Simulation summary

HSE06 run on HgCdSr4As4 (Cm, no. 8) finished: highest zone-centre vibration of the computed cell = 179.5 cm⁻¹, energy of mixing from Sr2CdAs2 and Sr2HgAs2 in the Cmc21 structure = 0.081 meV/atom